First-principles data

PBEsol gives MnP-type PdSi in #62 a DOS near E$_{F}$ (about ±0.4 eV) of 0.279 states/eV per atom.